Computed values

formula  space group  system  functional  remark  result
loss of one H atom from adsorbed SiH3CH3 to the surface, forming SiH2CH3* and H*, on Si-terminated Mo5Si3(110)  -  -  r²SCAN+rVV10//rev-vdW-DF2  not checked against measurements  reaction energy (each species adsorbed separately) -0.70 eV
gas-phase dissociative ionization e⁻ + MeSH → SMe⁺ (rearranged) + H + 2 e⁻  -  parent molecule: methanethiol  PBE0-D3(BJ)//ωB97X-D3(BJ)  not checked against measurements  thermochemical threshold energy at 0 K 11.55 eV
SiO2/Si(001) (model 3)  -  Si dangling bond (backed by three Si, a centre of the Pb family) near the interface, 0.9 Å into the Si from interface 1, total charge 0, reaction: Si-H + HCl → Si-Cl + H2  DFT-r2SCAN  one path at one site in one model; not checked against measurements  energy of the initial state relative to the neutral passivated site alone and HCl in the gas 0.51 eV; energy of the transition state relative to the neutral passivated site alone and HCl in the gas 1.38 eV; energy of the final state relative to the neutral passivated site alone and HCl in the gas -0.30 eV; reaction energy from separated reactants to separated products -0.59 eV
layer of (100)-oriented o-Hf0.5Zr0.5O2 with an amorphous SiO2 underlayer  -  O vacancy (charge 0; 0.6 Å into the amorphous SiO2 from the interface; nearest its centre are O at 1.4 Å, O at 2.1 Å and Hf at 2.3 Å) in a stack  PBEsol on HSE06 geometries  atoms' shifts narrowly missed their lab check; one small model of the interface; the alloy is an ordered stand-in; includes a wider rearrangement of the stack  initial-state O 1s binding-energy shift caused by the defect (one atom 1.4 Å from the defect's centre) -0.25 eV; initial-state O 1s binding-energy shift caused by the defect (one atom 2.1 Å from the defect's centre) -1.41 eV; initial-state Hf 4f binding-energy shift caused by the defect (one atom 2.3 Å from the defect's centre) -0.51 eV; initial-state Si 2p binding-energy shift caused by the defect (one atom 2.6 Å from the defect's centre, the lower in value of 2 sorts there) -0.64 eV; initial-state Si 2p binding-energy shift caused by the defect (one atom 2.6 Å from the defect's centre, the higher in value of 2 sorts there) -0.26 eV; initial-state O 1s binding-energy shift caused by the defect (one atom 2.7 Å from the defect's centre) 0.21 eV
wurtzite gallium nitride  P63mc  nearest-neighbor O_N–H_i pair, total magnetization (μB): 1 for q = +1, 0 for q = 0, metastable minimum for q = 0  DFT-r2SCAN  one charge is never the lowest (negative U); the pair isn't bound at some charges; one charge would lose its carrier to a band; such energies were too low in their lab check  vertical photoionization energy (electron release from charge 0) 0.82 eV; vertical emission energy if radiative (hole capture at charge 0) 1.55 eV
the reaction Al(CH3CH(CH2)CH3)3* → Al(CH3CH(CH2)CH3)2* + CH3CH(CH2)CH3* on Al/Sc-terminated Al3Sc(111) precovered with 2.0 (MeCp) per nm²  -  2.03 nm² cell  RPBE//rev-vdW-DF2  the surface itself rearranges; it binds differently on the clean surface  energy of the transition state less that on the clean surface, both relative to the gas 1.35 eV
amorphous oxide of In and Zn in the atomic ratio 1:5  -  O atom (bonded to 4 Zn; 3.28 Å from the defect) at interstitial H (charge -1; as H on metal; nearest metals Zn at 1.7 Å, In at 1.9 Å, Zn at 2.7 Å, Zn at 2.8 Å and Zn at 3.0 Å)  DFT-r2SCAN  such values missed their lab check; a learned potential made the glass; usually not the lowest form at this charge; includes a lasting rearrangement of the glass  quadrupole coupling C_Q of ¹⁷O -2.23 MHz; field-gradient asymmetry η 0.57
amorphous oxide of Ga and Zn in the atomic ratio 1:5  -  Ga atom (bonded to 4 O at 1.82 to 1.93 Å), melt-quench model no. 6, without defects  LAK on r²SCAN geometries  such values missed their lab check; a learned potential made the glass  quadrupole coupling C_Q of ⁷¹Ga 17.4 MHz
gas-phase abstraction Sc(N(CH3)2)3 + Cl → Sc(CH3NCH2)(N(CH3)2)2 + HCl  -  -  ωB97M-V//ωB97X-D3(BJ)  this method missed its lab check on transition metals' reaction enthalpies  reaction enthalpy at 298 K -91.7 kJ/mol; Gibbs energy of reaction at 100 °C and 1 bar -105.1 kJ/mol; Gibbs energy of reaction at 200 °C and 1 bar -108.8 kJ/mol; Gibbs energy of reaction at 300 °C and 1 bar -112.6 kJ/mol; Gibbs energy of reaction at 400 °C and 1 bar -116.3 kJ/mol
Mg diffusion along the coincidence interface of Cu(111) with Al-terminated α-Al2O3(0001)  -  lattices matched 13:4 by surface cells, in-plane rotation 13.9°, Al2O3 lattice strained to fit by -4.2% and -4.2%  DFT-PBEsol  the same calculation in r2SCAN missed its lab check; an idealized interface; the cell's two interfaces act on each other across the thin layer  energy of the substitutional Mg above the most stable state of Mg there 0.00 eV
orthorhombic YCoSi2  Cmcm  single-crystalline, (111) top surface, in-plane current with I ⟂ [10-1], specularity parameter p = 0 at all surfaces  r²SCAN + a Boltzmann size-effect model  not checked against measurements; its bulk resistivity comes from a calculation that missed its lab check  square-wire resistivity at 295 K (5 nm wide) 158 μΩ cm; square-wire resistivity at 295 K (10 nm wide) 113 μΩ cm; square-wire resistivity at 295 K (20 nm wide) 91.8 μΩ cm
gas-phase dissociation W(CO)4(NCMe) → W(CO)4 + MeCN  -  NCMe: acetonitrile  PBE0-D3(BJ)//ωB97X-D3(BJ)  not checked against measurements  bond dissociation energy at 0 K 1.69 eV
clean Ge(001)-2×1, strained by −3.0% in its plane  -  neutral Te atom on Ge's site, 1.20 nm² cell  r²SCAN+rVV10  includes a rearrangement of the surface  mean length of the Te atom's bonds to the host (in the top atomic layer) 2.71 Å; mean length of the Te atom's bonds to the host (in the fourth atomic layer (under a dimer row)) 2.63 Å
ferroelectric o-phase (Pca21) Hf0.5Zr0.5O2 (001) layer between two grounded W (110) contacts  -  8 cation planes, ordered alloy, bcc W strained to the film, abrupt single-domain model, polarization relative to cubic fluorite, pointing from bottom to top, one extra O atom between cation planes 3 and 4 from the bottom, one per 79 Å², neutral cell  PBEsol on r²SCAN+rVV10 geometries  not checked against measurements  formation energy of the added O (relative to O2 at 0 K, uncorrected) 1.31 eV
α-Al2O3  R-3c  La on Al's site next to interstitial O, charge -2  DFT-r2SCAN  such values missed their lab check, which had only other elements  initial-state Al 2p binding-energy shift from the perfect crystal (one atom 4.0 Å from the defect's centre) -0.95 eV; initial-state Al 2p binding-energy shift from the perfect crystal (one atom 4.5 Å from the defect's centre) -0.71 eV
monoclinic ordered Sc0.125Al0.875N  Cm  Cd_Al, atomically ordered alloy, substitution at the 2a Wyckoff site, 4 neighbouring N atoms, average site–N distance 1.91 Å  r²SCAN with HSE06 band edges  this method missed its lab check  highest stable charge 0.00 e; lowest stable charge -1 e
hydroxylated (001) face of monoclinic-phase ZrO2 bearing 7.5 bridging OH groups per square nanometer  -  Al atom (in C4H10Al; bonded to 2 C, and to 2 O of the surface) of the adsorbed product of the step O-H* + AlEt3 → O-AlEt2* + C2H6, coverage 0.93 × 10¹⁴ cm⁻²  r²SCAN ΔSCF on r²SCAN+rVV10 geometries  its lab check passed, but had no case like this; its calibration, in a metal, may not carry over; the product may have lower forms  core-level Al 2p3/2 binding energy (from the vacuum level of the adsorbate-free surface, calibrated to one measured line) 77.34 eV
Si on C's site near the interface of SiO2 on 4H-SiC(11-20)  -  3.8 Å into the 4H-SiC from interface 1, at a site bonded to 4 Si  DFT-r2SCAN  one site in one model; shallow levels aren't counted  stable charge with the Fermi level at the VBM of 4H-SiC 1 e; stable charge with the Fermi level at the CBM of 4H-SiC 0.00 e
4H-silicon carbide  -  nearest-neighbor Sc_Si–Si_C pair, 4H polytype, charge 0, spin 1/2, on the quasi-cubic site of C and the quasi-cubic site of Si, about C3v symmetry, nucleus: Si with 4 C at 1.90 Å, 3.22 Å from the atom with the most spin  PBEsol on HSE06 geometries  the isotropic part lacks core polarization  isotropic ²⁹Si hyperfine coupling a -25.2 MHz; axial ²⁹Si hyperfine coupling b (A∥ = a + 2b) -0.36 MHz
gaseous Fe(CO)4(PMe3)⁺  -  doublet, cation of: tetracarbonyl(trimethylphosphine)iron  ωB97X-D3(BJ)  -  zero-point energy 4.088 eV
orthorhombic rhodium silicide  Pnma  vacancy-mediated calcium diffusion, substitutional on the Si site, paired with a Si vacancy, b < a < c setting  PBEsol on r²SCAN geometries  the same calculation in r2SCAN missed its lab check; an upper bound  activation energy of diffusion at a fixed vacancy concentration 0.75 eV
reaction of HfF4 with H2O2 to form Hf(OOH)F3 and HF in the gas phase  -  -  collision-limit rate theory on ωB97M-V//ωB97X-D3(BJ)  this method missed its lab check on rates; no saddle was found, and the real rate may be far lower  log10 of an upper bound on the reaction probability per collision (100 °C, high-pressure limit) -4.1; log10 of an upper bound on the reaction probability per collision (200 °C, high-pressure limit) -3.3; log10 of an upper bound on the reaction probability per collision (300 °C, high-pressure limit) -2.7; log10 of an upper bound on the reaction probability per collision (400 °C, high-pressure limit) -2.3
Ir monomer on Pd(111)  -  -  RPBE  the same calculation in r2SCAN+rVV10 missed its lab check on metal adatoms; the slab's magnetism may be an artefact  adsorption energy from the free atom (negative if bound) -3.794 eV
monoclinic HfO2  P21/c  interstitial Fe, net spin 3 μB at charge +3 and 4 μB at charge +2  DD-r²SCAN  a lower electronic state was found; such values missed their lab check  emission width at 0 K (electron capture at charge +3) 0.67 eV
C2/m β-Ga2O3 as a free-standing (100) film of 6 cation layers  -  indexed on a 12.2 × 3.0 × 5.8 Å cell, 2×1 cell, bare, doped with 1 Si for Ga and 1 N for O per 35 Å² cell, dopants in the outermost cation layer  r²SCAN on r²SCAN+rVV10 geometries  the same calculation in r2SCAN+rVV10 missed its lab check  segregation energy from the film's middle (negative if favorable) 0.152 eV per Si
Si-H bond of SiH2(SiH3)-H, a model cluster for silicon, oxidized by aqueous H2O2 in the presence of F⁻  -  +3 explicit H2O, [preassociated etchant] = 1 M, stepwise oxidation  ωB97M-V/SMD//B3LYP-D4  this method missed its lab check  Gibbs energy of the reactant complex relative to the separated reactants (25 °C) 23.4 kJ/mol; Gibbs energy of the first transition state relative to the separated reactants (Si-F forms, 25 °C) 55.7 kJ/mol; Gibbs energy of the intermediate relative to the separated reactants (adduct, 25 °C) 53.4 kJ/mol; Gibbs energy of the second transition state relative to the separated reactants (H-O forms, Si-H breaks, O-O breaks and H transfer, 25 °C) 126.5 kJ/mol; Gibbs energy of the product complex relative to the separated reactants (25 °C) -392.5 kJ/mol
cubic carbon  Fd-3m  Li_i, zero net charge, N↑ − N↓ = 1  DFT-HSE06  from a small supercell, whose images affect the defect strongly  distance from Li to C (the 2 nearest C) 1.61 Å; stretching force constant between Li and C (the 2 nearest C) 17.1 eV/Å²; distance from Li to C (the 3rd to 4th nearest C) 1.68 Å; stretching force constant between Li and C (the 3rd to 4th nearest C) 13.1 eV/Å²; distance from Li to C (the 5th nearest C) 1.77 Å; stretching force constant between Li and C (the 5th nearest C) 8.7 eV/Å²
α-quartz SiO2  P3221  C on Si's site next to S on O's site, charge -1, spin 1/2, about C1 symmetry, nucleus: S with 1 Si at 1.97 Å, part of the defect, 3.05 Å from the atom with the most spin  DFT-HSE06  a lower, rearranged state exists; the isotropic part lacks core polarization  principal ³³S hyperfine value (smallest in size) 6.89 MHz; principal ³³S hyperfine value (middle in size) 6.97 MHz; principal ³³S hyperfine value (largest in size) 8.53 MHz
gaseous InMeF(dmp)  -  name: (3-dimethylaminopropyl)fluoro(methyl)indium  binary-encounter-Bethe (BEB) theory on G0W0 levels//ωB97X-D3(BJ)  this method missed its lab check  peak total electron-impact ionization cross section 25.4 Å²
pristine Al(111)  -  ordered monolayer of the amine C8H19N (R-NH2 → RNH2*, R = octyl), 4.84 molecules/nm², 1 per cell  r²SCAN+rVV10 on rev-vdW-DF2 geometries  not checked against measurements; a thicker slab binds a little more weakly  reaction energy per molecule (from the uncoated surface and the gas, negative if favourable) -1.19 eV
orthorhombic hafnium disilicide  Cmcm  C49 phase (c < a < b setting), (010)[100] shear, remaining stress components relaxed to zero  DFT-PBEsol  -  true shear stress (at 24.5% shear strain) 9.83 GPa
clean C54-TiSi2(001)  -  N atom (bonded to 2 C and Ti, and to Ti of the surface; one of 2 alike) of intact adsorbed Ti(NMe2)4, coverage 0.64 × 10¹⁴ cm⁻²  r²SCAN ΔSCF on r²SCAN+rVV10 geometries  its lab check passed, but had no case like this; the thin slab distorts; the surface is metastable, as it has a lower form; partly dissociated, with a bond stretched by over 18%  core-level N 1s binding energy (from the Fermi level, calibrated to one measured line) 398.08 eV